[r²SCAN] silicon at the coherent heterophase boundary joining the (111) plane of iridium to the (0001) plane of ruthenium, most favourable solute site, one atom per 0.77 nm² of interface, 1:1 surface-cell matching, twisted by 0°, Ru lattice strained 0.5% and 0.5% (remark: an idealized interface, with no sites tried inside the Ru): shortest Si-Ir distance from the solute = 2.69 Å, Bader charge of the Si solute = 0.96 e, Voronoi volume of the Si solute = 14.0 Å³